Compound & Symmetry & Case & Theory & Remark & Result \\
\hline
InGaZnO4 in the amorphous phase & - & O atom (bonded to 3 Ga; 3.51 Å from the defect) at an O vacancy holding one H (charge -1; as H on metal; the missing O was bonded to 3 In; nearest metals In at 1.7 Å, In at 1.8 Å, In at 2.2 Å, Zn at 3.1 Å and In at 3.2 Å) & LAK on r²SCAN geometries & such values missed their lab check; a learned potential made the glass; it may ionize in a larger cell; metals trap two of the electrons, and in HSE06 such forms are almost never as stable as charge +1 & ¹⁷O quadrupole coupling C_Q (eQV_zz/h) 5.66 MHz \\
reaction Hf(NH2)Cp2Cl2* → HfCp2(NH)Cl2* + H* on Hf/N-terminated HfN(100) & - & - & optB88-vdW//rev-vdW-DF2 & the same calculation in rev-vdW-DF2 missed its lab check; an adsorbate's ring lies on the surface, and has nearly left its metal & E_a from the adsorbed reactant 0.95 eV \\
monoclinic HfO2 & P21/c & In on Hf's site next to interstitial Li, charge +1, spin 1/2, about C1 symmetry, nucleus: O with 3 Hf at 2.04 to 2.12 Å, 2.78 Å from the atom with the most spin & PBEsol on HSE06 geometries & - & isotropic part of the ¹⁷O hyperfine tensor -3.22 MHz; A_dip(¹⁷O) (A∥ = A_iso + 2A_dip) -8.52 MHz; ¹⁷O quadrupole coupling constant 0.83 MHz; Voronoi atomic spin population ρ 0.053 electrons \\
IrO2 & P42/mnm & rutile-type, [001] shear of (010) planes, otherwise stress-free & DFT (r2SCAN) & run without spin, though a magnetic state lies lower at the highest stress; past the peak, where the crystal may have given way & deformation energy (42.9% strain in shear) 748.5 meV per atom \\